atomic H adsorbed on Ru(0001) precovered with 1.3 cymene per nm², 1.59 nm² cell, cymene: p-cymene by r2SCAN+rVV10//rev-vdW-DF2 (remark: the same calculation in rev-vdW-DF2 missed its lab check on clean surfaces; the clean surface's cell may differ in width) → ΔE_ads relative to the clean surface (positive = weaker adsorption) 0.00 eV
MoOF₄ adsorbed on H-precovered Mo(110) with 10.7 H atoms per nm², A = 1.12 nm² by optB88-vdW//rev-vdW-DF2 (remark: the same calculation in rev-vdW-DF2 missed its lab check on clean surfaces; it may split as it lands) → ΔE_ads relative to the clean surface (positive = weaker adsorption) 0.70 eV
SiHCl₃ on Si-terminated tetragonal MoSi₂(112) with 12.1 preadsorbed O atoms per nm², A = 1.24 nm² by RPBE//rev-vdW-DF2 (remark: the same calculation in rev-vdW-DF2 missed its lab check on clean surfaces; the surface itself rearranges; the layer has a lower arrangement that the search missed; may include a further rebuilding of the surface; it binds differently on the clean surface) → ΔE_ads relative to the clean surface (positive = weaker adsorption) 0.04 eV
Rh(CH2CHCH2)3 adsorbed on Rh(111) precovered with 5.1 H per nm², 1.57 nm² cell by rev-vdW-DF2 (remark: this method missed its lab check on clean surfaces; it may split as it lands) → ΔE_ads relative to the clean surface (positive = weaker adsorption) 0.01 eV
Cu(hfac)2 adsorbed on Al-terminated θ-CuAl2(001) precovered with 2.7 C2H5 per nm², 1.83 nm² cell, hfac: hexafluoroacetylacetonate by optB88-vdW//rev-vdW-DF2 (remark: the same calculation in rev-vdW-DF2 missed its lab check on clean surfaces; the surface itself rearranges; it may split as it lands; it binds differently on the clean surface) → ΔE_ads relative to the clean surface (positive = weaker adsorption) 0.24 eV
H2 adsorbed on Si-terminated CoSi2(111) precovered with 2.0 Co(Cp) per nm², A = 1.49 nm² by r2SCAN+rVV10//rev-vdW-DF2 (remark: the same calculation in rev-vdW-DF2 missed its lab check on clean surfaces; the clean surface's cell may differ in width) → ΔE_ads relative to the clean surface (positive = weaker adsorption) -0.04 eV
Al(CH3CH(CH2)CH3)3 adsorbed on Al/Ni-terminated NiAl(110) precovered with 1.8 (Cp) per nm², A = 1.64 nm² by RPBE//rev-vdW-DF2 (remark: the same calculation in rev-vdW-DF2 missed its lab check on clean surfaces; an adsorbed state may be short-lived; it binds differently on the clean surface) → ΔE_ads relative to the clean surface (positive = weaker adsorption) 0.28 eV
SiHCl₃ adsorbed on the Si-terminated C54-TiSi₂(111) surface precovered with 8.8 Si atoms/nm², A = 1.36 nm² by rev-vdW-DF2 (remark: this method missed its lab check on clean surfaces; a pose with a barely broken bond is lower; an adsorbed state may be short-lived) → ΔE_ads relative to the clean surface (positive = weaker adsorption) -0.01 eV
Si₂H₆ adsorbed on a NiSi(111) surface terminated by nickel and silicon and already carrying 1.9 cyclopentadienyl ligands per square nanometer, A = 1.54 nm² by optB88-vdW//rev-vdW-DF2 (remark: the same calculation in rev-vdW-DF2 missed its lab check on clean surfaces; an adsorbed state may be short-lived; the clean surface's cell may differ in width; it binds differently on the clean surface) → ΔE_ads relative to the clean surface (positive = weaker adsorption) -0.27 eV
Ir(MeCp)(cod) adsorbed on Ir(111) precovered with 0.6 (MeCp) per nm², 1.61 nm² cell, cod: 1,5-cyclooctadiene by optB88-vdW//rev-vdW-DF2 (remark: the same calculation in rev-vdW-DF2 missed its lab check on clean surfaces; it binds differently on the clean surface) → ΔE_ads relative to the clean surface (positive = weaker adsorption) 0.01 eV